ZnAu₃Y₄ [#123]
functional: PET-OMat-S (machine-learned potential)
polycrystalline shear modulus in the Voigt-Reuss-Hill approximation: 29.48 GPa
VRH Young's modulus: 78.08 GPa
elastic tensor component C11: 108.5 GPa
elastic tensor component C12: 58.88 GPa
elastic tensor component C13: 57.12 GPa
elastic tensor component C33: 104.0 GPa

NbMo₂TiC₄(0 1 0) surface [#12], 6.1 Å thick film
functional: PET-OMAD-S (machine-learned potential)
surface energy: 2.89 J m-2